{"formula": "h-ZrRuP", "sg": "P-62m", "case": "r2SCAN structure", "xc": "r2SCAN + Boltzmann transport with a constant mean free path", "remark": "this method missed its lab check; a component's sign depends on the scattering that is assumed; so anisotropic that a polycrystal's value can lie far from the mean", "ordinary weak-field Hall coefficient at 295 K (negative if electron-like) (field along a) [×10⁻¹⁰ m³/C]": 0.133, "ordinary weak-field Hall coefficient at 295 K (negative if electron-like) (field along c) [×10⁻¹⁰ m³/C]": 20.0, "ordinary weak-field Hall coefficient at 295 K (negative if electron-like) (averaged over directions) [×10⁻¹⁰ m³/C]": 6.76}
{"formula": "YTe3 (yttrium tritelluride)", "sg": "No. 63", "case": "crystal structure from r2SCAN, cell edges a, c, b in order of increasing length", "xc": "r2SCAN + Boltzmann transport with a constant relaxation time", "remark": "this method missed its lab check on Hall coefficients for a constant mean free path; without dispersion, so weakly bound layers or chains may lie too far apart; so anisotropic that a polycrystal's value can lie far from the mean; numerically unsure, as it hardly conducts in one direction", "ordinary weak-field Hall coefficient at 295 K (negative if electron-like) (field along a) [×10⁻¹⁰ m³/C]": -3.51, "ordinary weak-field Hall coefficient at 295 K (negative if electron-like) (field along b) [×10⁻¹⁰ m³/C]": 0.595, "ordinary weak-field Hall coefficient at 295 K (negative if electron-like) (field along c) [×10⁻¹⁰ m³/C]": -6.86, "ordinary weak-field Hall coefficient at 295 K (negative if electron-like) (averaged over directions) [×10⁻¹⁰ m³/C]": -3.26}
{"formula": "Zr5Sb3P", "sg": "No. 193", "case": "relaxed using the r2SCAN functional", "xc": "PBEsol + Boltzmann transport with a constant mean free path", "remark": "the same calculation in r2SCAN missed its lab check", "ordinary weak-field Hall coefficient at 295 K (negative if electron-like) (field along a) [×10⁻¹⁰ m³/C]": -4.66, "ordinary weak-field Hall coefficient at 295 K (negative if electron-like) (field along c) [×10⁻¹⁰ m³/C]": -10.4, "ordinary weak-field Hall coefficient at 295 K (negative if electron-like) (averaged over directions) [×10⁻¹⁰ m³/C]": -6.57}
{"formula": "Ag2Sr3", "sg": "No. 148", "case": "relaxed using the r2SCAN functional", "xc": "r2SCAN + Boltzmann transport with a constant mean free path", "remark": "this method missed its lab check; the bands' parts of the mean Hall coefficient nearly cancel, so unequal scattering could change even its sign", "ordinary weak-field Hall coefficient at 295 K (negative if electron-like) (field along a) [×10⁻¹⁰ m³/C]": -1.54, "ordinary weak-field Hall coefficient at 295 K (negative if electron-like) (field along c) [×10⁻¹⁰ m³/C]": -0.063, "ordinary weak-field Hall coefficient at 295 K (negative if electron-like) (averaged over directions) [×10⁻¹⁰ m³/C]": -1.05}
{"formula": "B2 MgY", "sg": "No. 221", "case": "relaxed using the r2SCAN functional", "xc": "PBEsol + Boltzmann transport with a constant relaxation time", "remark": "the same calculation in r2SCAN missed its lab check on Hall coefficients for a constant mean free path; the mean Hall coefficient's sign depends on the scattering that is assumed", "ordinary weak-field Hall coefficient at 295 K (negative if electron-like) [×10⁻¹⁰ m³/C]": 0.205}
{"formula": "Al8Cu4Y", "sg": "No. 139", "case": "relaxed using the r2SCAN functional", "xc": "PBEsol + Boltzmann transport with a constant mean free path", "remark": "the same calculation in r2SCAN missed its lab check; a component's sign depends on the scattering that is assumed", "ordinary weak-field Hall coefficient at 295 K (negative if electron-like) (field along a) [×10⁻¹⁰ m³/C]": 1.51, "ordinary weak-field Hall coefficient at 295 K (negative if electron-like) (field along c) [×10⁻¹⁰ m³/C]": -2.08, "ordinary weak-field Hall coefficient at 295 K (negative if electron-like) (averaged over directions) [×10⁻¹⁰ m³/C]": 0.316}
{"formula": "Nb5Sr2O9", "sg": "No. 123", "case": "relaxed using the r2SCAN functional", "xc": "HSE06 + Boltzmann transport with a constant relaxation time", "remark": "the same calculation in r2SCAN missed its lab check on Hall coefficients for a constant mean free path; so anisotropic that a polycrystal's value can lie far from the mean", "ordinary weak-field Hall coefficient at 295 K (negative if electron-like) (field along a) [×10⁻¹⁰ m³/C]": -7.30, "ordinary weak-field Hall coefficient at 295 K (negative if electron-like) (field along c) [×10⁻¹⁰ m³/C]": -2.71, "ordinary weak-field Hall coefficient at 295 K (negative if electron-like) (averaged over directions) [×10⁻¹⁰ m³/C]": -5.77}
{"formula": "Pt3Zr5", "sg": "No. 193", "case": "relaxed using the r2SCAN functional", "xc": "r2SCAN + SOC + Boltzmann transport with a constant mean free path", "remark": "the same calculation in r2SCAN missed its lab check; may not be converged; so anisotropic that a polycrystal's value can lie far from the mean", "ordinary weak-field Hall coefficient at 295 K (negative if electron-like) (field along a) [×10⁻¹⁰ m³/C]": -2.60, "ordinary weak-field Hall coefficient at 295 K (negative if electron-like) (field along c) [×10⁻¹⁰ m³/C]": 3.67, "ordinary weak-field Hall coefficient at 295 K (negative if electron-like) (averaged over directions) [×10⁻¹⁰ m³/C]": -0.510}
{"formula": "Rh3Nb", "sg": "No. 221", "case": "relaxed using the r2SCAN functional", "xc": "HSE06 + Boltzmann transport with a constant mean free path", "remark": "the same calculation in r2SCAN missed its lab check", "ordinary weak-field Hall coefficient at 295 K (negative if electron-like) [×10⁻¹⁰ m³/C]": 1.10}
{"formula": "Ni2BaSi2", "sg": "No. 63", "case": "r2SCAN cell and atomic positions, with c > a > b", "xc": "r2SCAN + Boltzmann transport with a constant relaxation time", "remark": "this method missed its lab check on Hall coefficients for a constant mean free path; the mean Hall coefficient's sign depends on the scattering that is assumed", "ordinary weak-field Hall coefficient at 295 K (negative if electron-like) (field along a) [×10⁻¹⁰ m³/C]": 0.577, "ordinary weak-field Hall coefficient at 295 K (negative if electron-like) (field along b) [×10⁻¹⁰ m³/C]": 6.74, "ordinary weak-field Hall coefficient at 295 K (negative if electron-like) (field along c) [×10⁻¹⁰ m³/C]": -4.34, "ordinary weak-field Hall coefficient at 295 K (negative if electron-like) (averaged over directions) [×10⁻¹⁰ m³/C]": 0.990}
{"formula": "AgY", "sg": "No. 221", "case": "relaxed using the r2SCAN functional", "xc": "HSE06 + Boltzmann transport with a constant relaxation time", "remark": "the same calculation in r2SCAN missed its lab check on Hall coefficients for a constant mean free path", "ordinary weak-field Hall coefficient at 295 K (negative if electron-like) [×10⁻¹⁰ m³/C]": 0.931}
{"formula": "Ba3Ge2N2", "sg": "No. 11", "case": "r2SCAN cell and atomic positions, with c > a > b", "xc": "PBEsol + Boltzmann transport with a constant mean free path", "remark": "the same calculation in r2SCAN missed its lab check; without dispersion, so weakly bound layers or chains may lie too far apart; a component's sign depends on the scattering that is assumed; so anisotropic that a polycrystal's value can lie far from the mean; numerically unsure, as it hardly conducts in one direction", "ordinary weak-field Hall coefficient at 295 K (negative if electron-like) (averaged over directions) [×10⁻¹⁰ m³/C]": -9.29}
{"formula": "Cd3Au", "sg": "No. 185", "case": "relaxed using the r2SCAN functional", "xc": "r2SCAN + SOC + Boltzmann transport with a constant mean free path", "remark": "the same calculation in r2SCAN missed its lab check", "ordinary weak-field Hall coefficient at 295 K (negative if electron-like) (field along a) [×10⁻¹⁰ m³/C]": 2.54, "ordinary weak-field Hall coefficient at 295 K (negative if electron-like) (field along c) [×10⁻¹⁰ m³/C]": -1.54, "ordinary weak-field Hall coefficient at 295 K (negative if electron-like) (averaged over directions) [×10⁻¹⁰ m³/C]": 1.18}
{"formula": "ThCr2Si2-type Ir2YSi2", "case": "relaxed using the r2SCAN functional", "xc": "HSE06 + Boltzmann transport with a constant relaxation time", "remark": "the same calculation in r2SCAN missed its lab check on Hall coefficients for a constant mean free path", "ordinary weak-field Hall coefficient at 295 K (negative if electron-like) (field along a) [×10⁻¹⁰ m³/C]": 5.09, "ordinary weak-field Hall coefficient at 295 K (negative if electron-like) (field along c) [×10⁻¹⁰ m³/C]": 3.36, "ordinary weak-field Hall coefficient at 295 K (negative if electron-like) (averaged over directions) [×10⁻¹⁰ m³/C]": 4.51}
{"formula": "SnCa", "sg": "No. 63", "case": "cell edges c, a, b in order of increasing length", "xc": "RPBE + Boltzmann transport with electron-phonon scattering", "remark": "the same calculation in r2SCAN missed its lab check on Hall coefficients for a constant mean free path", "ordinary weak-field Hall coefficient at 295 K (negative if electron-like) (field along a) [×10⁻¹⁰ m³/C]": -12.1, "ordinary weak-field Hall coefficient at 295 K (negative if electron-like) (field along b) [×10⁻¹⁰ m³/C]": 5.27, "ordinary weak-field Hall coefficient at 295 K (negative if electron-like) (field along c) [×10⁻¹⁰ m³/C]": -0.795, "ordinary weak-field Hall coefficient at 295 K (negative if electron-like) (averaged over directions) [×10⁻¹⁰ m³/C]": -2.53, "phonon-limited Hall mobility at 295 K (from the means over directions) [cm²/(V s)]": 5.9}
{"formula": "ZrGeTe", "sg": "No. 129", "case": "relaxed using the r2SCAN functional", "xc": "PBEsol + Boltzmann transport with a constant relaxation time", "remark": "the same calculation in r2SCAN missed its lab check on Hall coefficients for a constant mean free path; so anisotropic that a polycrystal's value can lie far from the mean", "ordinary weak-field Hall coefficient at 295 K (negative if electron-like) (field along a) [×10⁻¹⁰ m³/C]": -9.45, "ordinary weak-field Hall coefficient at 295 K (negative if electron-like) (field along c) [×10⁻¹⁰ m³/C]": 3.14, "ordinary weak-field Hall coefficient at 295 K (negative if electron-like) (averaged over directions) [×10⁻¹⁰ m³/C]": -5.25}